Simulation summary

Crystal & Symmetry & System & Theory & Remark & Result & experiment \\
\hline
AlGa2As3 & P3m1, No. 156 & neutral Al antisite on the Ga site (site 2 of 4), 36-atom supercell, elemental reference states & PBE & doubtful & defect formation enthalpy ΔHf -0.28 eV & - \\
3C-GaP & - & Si-for-Ga substitution, 12.5% Si doping & PBEsol & doubtful & total spin magnetic moment of the cell 0.166 μ_B; largest on-site spin moment 0.005 μ_B & - \\
ordered PbS0.5Te0.5 & R-3m, No. 166 & (11-20) surface, 8.9 Å thick film & r2SCAN & - & calculated band gap 1.43 eV & - \\
Sn3ZrBa4P4Cl4 & - & 2D sheet & PBE & - & density of states within about 0.4 eV of the Fermi energy 0.344 states/eV per atom & - \\
Pb2MgCa2Sr & Pmn2_1, No. 31 & (100) surface, 10.2 Å thick film & PBEsol & doubtful: it includes the strain energy of another functional's geometry & surface formation energy 0.72 J/m² & - \\
CdI2-type HfS2 & - & - & r2SCAN+D3(BJ) & - & mh* (harmonic average over directions) 0.781 m_0 & - \\
ordered Ge0.5Sn0.5S0.5Te0.5 & R3m, No. 160 & (11-20) surface, 6.3 Å thick film & PBE & - & mean distance to the closest neighbouring atom 2.590 angstrom; slab thickness between the outermost nuclei 4.323 angstrom; closest atom–atom distance 2.452 angstrom & - \\
diamond cubic Si & Fd-3m & (001) surface, 6.8 Å film, hydrogen-capped & r2SCAN & - & conduction band minimum below the vacuum level 3.54 eV & - \\
AlIn2As3 & Imm2, No. 44 & (100) surface, 4.2 Å thick film & LDA & - & conduction band minimum below the vacuum level 3.74 eV & - \\
CuCoSi2 & Pmc2_1, No. 26 & - & PBEsol & - & a 3.326 angstrom; lattice constant b 5.646 angstrom; cell length c 5.179 angstrom; mass density 6.100 g/cm³; mean distance to the closest neighbouring atom 2.276 angstrom; closest atom–atom distance 2.240 angstrom & - \\
MoSi2C3 & P3m1, No. 156 & neutral Si antisite on the C site (next to 3 Mo and 1 Si), 24-atom supercell, elemental reference states & optB86b-vdW & doubtful: it includes the strain energy of another functional's geometry & defect formation enthalpy ΔHf 1.54 eV & - \\
ordered Si1.5Ge0.5C & Cc, No. 9 & (010) surface, 10.1 Å thick film & PBE+D3 & - & VBM depth below vacuum 4.72 eV & - \\
MoSi2-type AlAu2 & I4/mmm & (001) surface, 8.8 Å film & PET-OMAD-S (machine-learned potential) & - & surface formation energy 1.41 J/m² & - \\
Sn2CGe & P3m1, No. 156 & (11-20) surface, 3.9 Å thick film & PBEsol & doubtful: the gap is so narrow that the bands may be crossed or inverted & calculated band gap 0.02 eV & - \\
SbPO4 & P2_1/m, No. 11 & 2D sheet, 2 monolayers & r2SCAN+D3(BJ) & - & mh* (harmonic average over directions) 1.588 m_0 & - \\
PtBaP & P2_13, No. 198 & K-for-Ba substitution, 25% K doping & WC & doubtful: the average over energy may be far from the value at the Fermi level itself, and can even change the other way & density of states within about 0.4 eV of the Fermi energy 0.391 states/eV per atom & - \\
ordered ScGa0.5Al0.5O3 & R3, No. 146 & Zr-for-Sc substitution (site 2 of 2), 1 in every 8 substituted & PBE & - & total spin magnetic moment of the cell 1 μ_B; largest on-site spin moment 0.259 μ_B & - \\
LaH2F & P6/mmm, No. 191 & - & HSE06@PBE & - & calculated band gap 3.25 eV & - \\
TaAgS3 & Pnma, No. 62 & (001) surface, 18.4 Å thick film & PET-OMat-S+D3(BJ) (machine-learned potential) & - & surface formation energy 0.32 J/m² & - \\
ScTaO4 & Cmmm & neutral Ta-on-Sc antisite, 24-atom cell, from the pure elements & PBEsol & doubtful: it includes the strain energy of another functional's geometry & defect formation enthalpy ΔHf 3.27 eV & - \\
galena (PbS) & Fm-3m, No. 225 & (001) surface, 6.0 Å thick film & PET-OMat-S (machine-learned potential) & - & surface formation energy 0.09 J/m² & - \\
Zn6S2SeTe3 & P3m1, No. 156 & Ga-for-Zn substitution (site 4 of 6), 5.56% Ga doping & PBEsol & doubtful: the moment doesn't fit the electron count, so bands are partly filled on this k-mesh & total spin magnetic moment of the cell 0.875 μ_B; largest on-site spin moment 0.192 μ_B & - \\
BiSbSeTe2 & R3m, No. 160 & - & HSE06@PBE & - & calculated smallest direct gap 0.454 eV & - \\
YCrO3 & Pnma & (001) surface, 7.8 Å film & LDA & not the ground state & magnetization M 0.60 μB per atom & - \\
ordered Sn0.5Si0.25Ge0.25O2 & Immm, No. 71 & - & SevenNet-l3i5 (machine-learned potential) & - & Hill shear modulus 110.7 GPa; E_Hill 281.8 GPa; highest phonon frequency at q = 0 for the cell used in the calculation 775.0 1/cm; formation energy referenced to the Cmmm phases of SnSiO4 and SnGeO4 5.242 meV/atom & - \\
NiPdGeSi & Pmn2_1, No. 31 & - & PBE & - & ΔEf -0.41 eV per atom & - \\
TiBrCl & P4/nmm & (100) surface, 11.5 Å film & TPSS & - & magnetization M 0.67 μB per atom & - \\
NiCrTe2 & Imm2, No. 44 & - & SevenNet-l3i5 (machine-learned potential) & - & compression modulus 74 GPa & - \\
MoO3 & P4/nmm, No. 129 & - & PBEsol & - & highest phonon frequency at q = 0 for the cell used in the calculation 966.9 1/cm & - \\
Ca3GeS & Pnma & - & r2SCAN & - & a 7.672 angstrom; lattice constant b 10.22 angstrom; cell length c 7.077 angstrom & - \\
ordered Mg0.5Zn0.5O & R3m, No. 160 & (11-20) surface, 8.1 Å thick film & PBE & - & VBM depth below vacuum 5.51 eV & - \\
epsilon-GaTe & P-6m2 & P substituting for Te (site 1 of 2), 1 in 16 & PBE0 & doubtful & calculated widest gap in the density of states around EF 0.586 eV; total spin magnetic moment of the cell 0.500 μ_B; largest on-site spin moment 0.083 μ_B & undoped GaTe (layered, C2/m): band gap = 1.8 eV (0 K) \\